Calculated properties

- Cs1 Cu2 Sc3 Se6 (C2/m, #12): r²SCAN ΔHf -1.51 eV atom⁻¹
- SrCaAu10 (Pmmm): r²SCAN ΔHf -0.46 eV atom⁻¹